InGaZnO₄ (amorphous, low density, 4.75 g/cm³), In atom (bonded to 4 O at 2.00 to 2.08 Å), sample 3, generated by quenching, no defect introduced; r²SCAN with semicore states (remark: such values missed their lab check, which had only other elements; a learned potential made the glass; the sign means little, as η is near 1); quadrupole coupling C_Q of ¹¹⁵In -241 MHz